{"compound": "In-Ga-Zn oxide (amorphous, 2:1:3 metal atomic ratio)", "system": "Zn atom (bonded to 4 O; 3.81 Å from the defect) at an O vacancy holding one H (charge -1; as H on metal; the missing O was bonded to 1 In and 2 Zn; nearest metals Zn at 1.2 Å, In at 1.8 Å, Zn at 2.0 Å, Zn at 3.2 Å and Zn at 3.3 Å)", "method": "r²SCAN", "remark": "such values missed their lab check; a learned potential made the glass; it may ionize in a larger cell; metals trap two of the electrons, and in HSE06 such forms are almost never as stable as charge +1", "electric quadrupole interaction constant C_Q(⁶⁷Zn) [MHz]": 24.4, "η_Q": 0.54}
{"compound": "amorphous form of InGaZnO4", "system": "Zn atom (bonded to 4 O; 3.63 Å from the defect) at an O vacancy holding one H (charge -1; as H on metal; the missing O was bonded to 1 In and 2 Ga; nearest metals Ga at 1.7 Å, Ga at 1.8 Å, In at 2.4 Å, Zn at 2.8 Å and Zn at 3.2 Å)", "method": "r²SCAN", "remark": "such values missed their lab check; a learned potential made the glass; metals trap two of the electrons, and in HSE06 such forms are almost never as stable as charge +1", "electric quadrupole interaction constant C_Q(⁶⁷Zn) [MHz]": 24.1, "η_Q": 0.54}